Simulation summary

formula; case; theory; remark; interlayer distance between the facing atomic planes of layers 1 and 2 from the bottom [Å]; interlayer distance between the facing atomic planes of layers 2 and 3 from the bottom [Å]; interlayer distance between the facing atomic planes of layers 3 and 4 from the bottom [Å]; interlayer distance between the facing atomic planes of layers 4 and 5 from the bottom [Å]
stack of 5 MoS2 monolayers arranged as AbA BaB AcA CbC BcB; stacking listed bottom to top, anions in uppercase; optB86b-vdW; not checked against measurements; 3.060; 3.038; 3.037; 3.059